Computed values

compound	system	method	remark	result
an O vacancy near the interface of amorphous SiO2 on amorphous InGaZnO4 (model 2)	0.4 Å into the amorphous SiO2 from interface 1	TASK	one site in one model; includes a wider rearrangement of the stack; an unsure charge correction; the same calculation in HSE06 missed its lab check	transition level above valence band of amorphous InGaZnO4 (+2/0) 0.75 eV
C_O-H complex near the a-Al2O3/a-InGaZnO4 interface	1.2 angstroms inside the InGaZnO4 (amorphous) from interface 1	HSE06	one site in one model; a metastable level; the glass itself may hold the carrier; the passivant doesn't stay bonded at the defect; includes a wider rearrangement of the stack; this method missed its lab check	transition level above valence band of amorphous InGaZnO4 (+2/+1) 2.44 eV
defect complex of an oxygen vacancy and an added chlorine atom near the a-HfO2/a-InGaZnO4 heterointerface	5.7 angstroms inside the HfO2 (amorphous) from interface 1	r²SCAN	one site in one model; the passivant doesn't stay bonded at the defect; includes a wider rearrangement of the stack; its depth differs with its charge; the same calculation in HSE06 missed its lab check	transition level above valence band of amorphous InGaZnO4 (+3/+1) 0.71 eV